BaCa5 in P-62m, hexagonal by r²SCAN -> mean atomic volume 46.5 Å³/atom
Ca3Zn8Al in R3m, rhombohedral by r²SCAN -> mean atomic volume 18.4 Å³/atom